First-principles data

When the gas-phase reaction Ga(nBu)Cl2 → GaHCl2 + C4H8 (C4H8: 1-butene) is calculated with transition-state theory on PBE0-D3(BJ) (remark: not checked against measurements), the log10 of the high-pressure-limit unimolecular rate constant k∞ in s⁻¹ at 200 °C is -6.3, the log10 of the high-pressure-limit unimolecular rate constant k∞ in s⁻¹ at 300 °C is -2.9 and the log10 of the high-pressure-limit unimolecular rate constant k∞ in s⁻¹ at 400 °C is -0.4.
When the initial uptake of HfI4 after the inhibitor acetic acid (100 Pa; a full layer wherever it stays) on bare W(110) versus amorphous SiO2 with 4.1 OH per nm² (precursor at 10 Pa) is calculated with transition-state theory on rev-vdW-DF2//r²SCAN+rVV10 (no better than guessing on published processes) (remark: this method missed its lab check on sticking probabilities; first steps on ideal surfaces, not a film's selectivity; one patch of a glass that a learned potential made; the reference surface relaxed to a lower form; the slab has a lower form; this approach missed its lab check on selectivity; uptake on SiO2 may be too high; uptake on W(110) may be too low), the log10 uptake rate on W(110) minus log10 uptake rate on SiO2 at 150 °C is -52.5.
We ran transition-state theory with Eckart tunneling on ωB97M-V//ωB97X-D3(BJ) on the gas-phase oxidative addition IrCp(CO) + CH3OH → IrH(CH3O)Cp(CO) (remark: this method missed its lab check on rates; needs a change of spin, so may be far slower; overstated, as the saddle lies below the reactants; may be far slower at low pressure; a path in another spin may be far faster; strong spin-orbit coupling is left out) and found that its common logarithm of the limiting high-pressure second-order rate constant in cm³/(molecule·s) at 100 °C via the singlet pathway is -10.9, its common logarithm of the limiting high-pressure second-order rate constant in cm³/(molecule·s) at 200 °C via the singlet pathway is -11.8, its common logarithm of the limiting high-pressure second-order rate constant in cm³/(molecule·s) at 300 °C via the singlet pathway is -12.4 and its common logarithm of the limiting high-pressure second-order rate constant in cm³/(molecule·s) at 400 °C via the singlet pathway is -12.8.
When the gas-phase reaction SiI4 → SiI3 + I is calculated with a collision-limit estimate on ωB97M-V//PBE0-D3(BJ) with Lindemann falloff (remark: not checked against measurements), the upper-limit log10 k (k in s⁻¹) at 300 °C with 100 Pa of N2 as bath gas is -8.5.
We ran r²SCAN on Hf-doped β-Ga2O3 (C2/m, 8.33% of Ga sites substituted, 3.2×10²¹ cm⁻³) (ordered neutral dopants, site CN = 6 (O neighbors), undoped-host lattice (r2SCAN), w/o SOC) (remark: not checked against measurements) and found that its Fermi energy measured from the bottom of the conduction band for rigid filling of the undoped host bands with as many electrons is 1.895 eV and its DOS at the Fermi level in the rigid-band approximation (undoped host, same electron density) is 3.6e+21 per eV per cm³.
We ran r²SCAN+rVV10 on wurtzite AlN with Hf replacing Al at the 180° domain wall on (10-10) (zigzag inversion domain boundary (IDB*), charge state q = +1, one defect per 185 Å² of wall, planar wall motion) (remark: not checked against measurements; uncorrected for its images' field, which can attract the wall) and found that its energy barrier for the DW to step through the point defect, easy direction of motion is 5.552 eV, its domain-wall step barrier through the defect, harder direction is 5.561 eV, its Ea for domain-wall motion past the defect (overall, easy direction) is 6.052 eV and its overall energy barrier for the domain wall to pass the defect, harder direction is 6.053 eV.
We ran r²SCAN+rVV10 on Mn on In's site in zinc-blende InAs (space group F-43m) and found that its nearest-neighbor Mn-As distance (charge state 0) is 2.49 Å, its manganese displacement from the lattice site in the 0 charge state is 0.07 Å, its nearest-neighbor Mn-As distance (charge state -1) is 2.51 Å and its manganese displacement from the lattice site in the -1 charge state is 0.08 Å.
When one H2O molecule in SiOₓ glass (x = 1.75, simulated as Si40O70) (bottleneck geometry for a single cell: centre to nearest atom of the empty glass 1.97 Å, ring composition 7 Si and 5 O, shortest guest–glass separation H···O 2.16 Å) is calculated with transition-state theory on r²SCAN+rVV10 (remark: not checked against measurements; the glass is a bond-switching model; uncertain by an order of magnitude or more; a real film may be far more permeable), the log10 P at 200 °C for that cell (dilute-gas permeability P in mol/(m·s·Pa)) is -21.8, the log10 P at 400 °C for that cell (dilute-gas permeability P in mol/(m·s·Pa)) is -19.9 and the log10 P at 900 °C for that cell (dilute-gas permeability P in mol/(m·s·Pa)) is -17.8.